First-principles data

When the Pt + Hg system (two neutral atoms in free space) (lowest electronic state found, relative to the separate atoms) is calculated with scalar-relativistic MP2 (remark: not checked against measurements; lacks spin-orbit coupling, which matters here), the potential energy of interaction with the atoms 1.2 Å apart is 151.4 eV, the potential energy of interaction with the atoms 1.3 Å apart is 97.65 eV, the potential energy of interaction with the atoms 1.4 Å apart is 62.79 eV, the potential energy of interaction with the atoms 1.5 Å apart is 39.95 eV, the potential energy of interaction with the atoms 1.6 Å apart is 24.94 eV and the potential energy of interaction with the atoms 1.8 Å apart is 8.765 eV.
We ran transition-state theory on r2SCAN+rVV10 on the reaction Al-O + NH3 → Al-NH2 + H-O of one molecule with one Al-O bond in non-crystalline Al2O3 (at one 1.77 Å bond picked as typical, with the attacked Al bonded to 4 O, and the leaving O to 3 Al at angles of 115° and 118° to the bond) (remark: not checked against measurements; a learned potential made the glass; other bonds change too; may be several orders of magnitude too high; the search is unsure in glasses with a metal; rough, as the saddle's unstable mode wasn't resolved; the attacked bond doesn't fully break; a higher saddle may lie on the way; no tunnelling or back reaction) and found that its log10 of the reaction rate per bond in s⁻¹ at 25 °C, in equilibrium with the gas at 1 bar is -38.4.
When an iridium atom occupying a hafnium lattice site (IrHf) in monoclinic HfO2 is calculated with DD-RSH-CAM, the ZPL of the conduction-band-to-defect transition (initial charge state 0) is 3.63 eV, the Franck–Condon shift for electron capture at charge 0 is 0.96 eV, the mean phonon energy ħω for electron capture at q = 0 is 74 meV, the lower bound on the HR factor for electron capture at charge 0 is 13.0, the classical barrier for electron capture by multiphonon emission at a center of charge 0 is 1.86 eV and the luminescence band maximum for radiative capture of an electron by the defect with charge 0 is 2.67 eV.
When a surface Mo atom (bonded to 2 O and 10 Mo, and to F of the adsorbate; 1.1 Å below the adsorbate-free surface's top heavy atom) beside reacted SiF4 (split into F3Si (on O) and F (on Mo)) on O-covered Mo(110) (0.50 ML, threefold sites, 2×1) (coverage 0.89 per nm²) is calculated with r2SCAN+rVV10 (remark: other products may be lower), the Mo-O bond length (min) is 2.03 Å, the longest Mo-O bond distance is 2.06 Å, the shortest Mo–Mo bond length is 2.63 Å, the max. Mo-Mo bond distance is 3.19 Å and the surface–adsorbate Mo–F bond length is 2.40 Å.
We ran r2SCAN meta-GGA on an O atom (bonded to 3 Ga; 3.44 Å from the defect) at an O vacancy (charge +2; the missing O was bonded to 3 Ga; nearest metals Ga at 2.1 Å, Ga at 2.1 Å, Ga at 2.3 Å, Ga at 2.7 Å and Ga at 3.1 Å) in amorphous Ga2O3 (a-Ga2O3) (remark: not checked against measurements; a learned potential made the glass; without the cell's charged background, about 0.2 eV higher per unit of positive charge; with the core hole its sign may differ) and found that its initial-state chemical shift of the O 1s binding energy from its mean in the defect-free film is 0.29 eV and its initial-state O 1s core-level binding energy shift relative to the same atom in the defect-free structure is -0.09 eV.
We ran transition-state theory on HSE06-D3(BJ)//r2SCAN+rVV10 with a CCSD(T) cluster correction on the reaction GeH4(g) + Cl* → GeH3* + HCl(g) (exchange with a surface group; the two bonds swap partners) at a surface Si atom on Cl-covered Si(111) (1.15 nm² cell) (remark: not checked against measurements) and found that its lg(r/s⁻¹) per vacant site for reaction from the gas phase at 400 °C and 1 Torr is -21.9, its lg(r/s⁻¹) per vacant site for reaction from the gas phase at 600 °C and 1 Torr is -16.1, its lg(r/s⁻¹) per vacant site for reaction from the gas phase at 800 °C and 1 Torr is -12.4 and its lg(r/s⁻¹) per vacant site for reaction from the gas phase at 1000 °C and 1 Torr is -9.9.
When Hf0.5Zr0.5O2 + 6.25 at.% Gd (cation basis), orthorhombic Pbca, antipolar, with 1.56% of O sites empty to balance the dopant charge (clamped to the polar phase's (111) plane at +3% biaxial strain, in its own lowest orientation, one quasi-random Hf15Zr15Gd2O63 cell) is calculated with HSE06 on r2SCAN+rVV10 geometries (remark: not checked against measurements; 4f levels left out), the calculated band gap Eg (counting any defect levels) is 5.45 eV.
When ion-pair production in the gas phase (e + GeFI3 → GeFI2⁺ + I⁻ + e) is calculated with ωB97M-V//ωB97X-D3(BJ) (remark: not checked against measurements), the minimum energy thermochemically required for the reaction at 0 K is 7.49 eV.